[r²SCAN] cubic As1 Cu3 S4(110) (P-43m): surface energy per unit area = 0.31 J/m^2
[r²SCAN] AuCu3-type YSn3(211): surface energy per unit area = 0.53 J/m^2